DFT results

Formula  Symmetry  System  Method  Result
BiYO2Te(100) surface  #107  3.9 Å thick film  GGA-PBEsol  calculated band gap 1.75 eV
RuNiGeSi  Pmn21  -  r²SCAN  lattice constant a 3.095 Å; lattice constant b 5.510 Å; lattice constant c 6.290 Å; density 8.064 g/cm³; mean distance to the nearest neighbour 2.362 Å; shortest distance between two atoms 2.331 Å